With r2SCAN meta-GGA, we obtain for SrPdCuSb2 (space group P4/nmm) an absorption cross section per unit volume of a small sphere in water from 400 to 700 nm of 24 μm²/μm³ and an absorption cross section per unit volume of a small sphere in water from 700 to 1350 nm of 7.2 μm²/μm³.
Calculations on Nb3TaMg2N6 (space group C2/m) with r2SCAN meta-GGA yield an absorption cross section per unit volume of a small sphere in water from 400 to 700 nm of 25 μm²/μm³ and an absorption cross section per unit volume of a small sphere in water from 700 to 1350 nm of 3.9 μm²/μm³.
With r2SCAN meta-GGA, we obtain for TiV2Ir9 (space group P4/mmm) an absorption cross section per unit volume of a small sphere in water from 400 to 700 nm of 6.0 μm²/μm³ and an absorption cross section per unit volume of a small sphere in water from 700 to 1350 nm of 2.4 μm²/μm³.
Calculations on Cu3Ag (space group C2/m) with r2SCAN meta-GGA yield an absorption cross section per unit volume of a small sphere in water from 400 to 700 nm of 31 μm²/μm³ and an absorption cross section per unit volume of a small sphere in water from 700 to 1350 nm of 0.90 μm²/μm³.
Calculations on In4Zn3AgLa2 (space group P-4m2) with r2SCAN meta-GGA yield an absorption cross section per unit volume of a small sphere in water from 400 to 700 nm of 15 μm²/μm³ and an absorption cross section per unit volume of a small sphere in water from 700 to 1350 nm of 5.4 μm²/μm³.
With r2SCAN meta-GGA, we obtain for CuY8Se4S3 (space group R-3m) an absorption cross section per unit volume of a small sphere in water from 400 to 700 nm of 34 μm²/μm³ and an absorption cross section per unit volume of a small sphere in water from 700 to 1350 nm of 9.9 μm²/μm³.
Calculations on Ni6MoTi (space group Pmm2) with r2SCAN meta-GGA yield an absorption cross section per unit volume of a small sphere in water from 400 to 700 nm of 7.8 μm²/μm³ and an absorption cross section per unit volume of a small sphere in water from 700 to 1350 nm of 3.0 μm²/μm³.
With r2SCAN meta-GGA, we obtain for IrNiMgSc (space group F-43m) an absorption cross section per unit volume of a small sphere in water from 400 to 700 nm of 24 μm²/μm³ and an absorption cross section per unit volume of a small sphere in water from 700 to 1350 nm of 4.3 μm²/μm³.
Calculations on Ag6InSb (space group P-6m2) with r2SCAN meta-GGA yield an absorption cross section per unit volume of a small sphere in water from 400 to 700 nm of 18 μm²/μm³ and an absorption cross section per unit volume of a small sphere in water from 700 to 1350 nm of 3.0 μm²/μm³.
With r2SCAN meta-GGA, we obtain for face-centered cubic iridium an absorption cross section per unit volume of a small sphere in water from 400 to 700 nm of 7.0 μm²/μm³ and an absorption cross section per unit volume of a small sphere in water from 700 to 1350 nm of 1.9 μm²/μm³.
Calculations on Bi4HfSc3 (space group Cmmm) with r²SCAN+rVV10 yield an absorption cross section per unit volume of a small sphere in water from 400 to 700 nm of 11 μm²/μm³ and an absorption cross section per unit volume of a small sphere in water from 700 to 1350 nm of 5.1 μm²/μm³.
Calculations on CaCoIrB2 (space group I-4m2) with r2SCAN meta-GGA yield an absorption cross section per unit volume of a small sphere in water from 400 to 700 nm of 17 μm²/μm³ and an absorption cross section per unit volume of a small sphere in water from 700 to 1350 nm of 9.0 μm²/μm³.
Calculations on Zn2NiSc3 (space group P4/mmm) with r2SCAN meta-GGA yield an absorption cross section per unit volume of a small sphere in water from 400 to 700 nm of 18 μm²/μm³ and an absorption cross section per unit volume of a small sphere in water from 700 to 1350 nm of 11 μm²/μm³.
Calculations on Cr2W3VB4 (space group Amm2) with r2SCAN meta-GGA yield an absorption cross section per unit volume of a small sphere in water from 400 to 700 nm of 13 μm²/μm³ and an absorption cross section per unit volume of a small sphere in water from 700 to 1350 nm of 4.1 μm²/μm³.
With r2SCAN meta-GGA, we obtain for Hf5Sc3N8 (space group R-3m) an absorption cross section per unit volume of a small sphere in water from 400 to 700 nm of 57 μm²/μm³ and an absorption cross section per unit volume of a small sphere in water from 700 to 1350 nm of 1.1 μm²/μm³.
With r2SCAN meta-GGA, we obtain for ZnAu2Hf (space group P6_3/mmc) an absorption cross section per unit volume of a small sphere in water from 400 to 700 nm of 12 μm²/μm³ and an absorption cross section per unit volume of a small sphere in water from 700 to 1350 nm of 7.3 μm²/μm³.